Simulation summary

Compound, Symmetry, Theory, Remark, Result
Cd2Hg2SeTe3, P3m1, Stillinger-Weber (force field), without LO-TO splitting, highest-frequency Γ mode without LO–TO splitting 204 cm⁻¹
PSe2, No. 5, HSE06+D3(BJ), -, volume 24.0 Å³/atom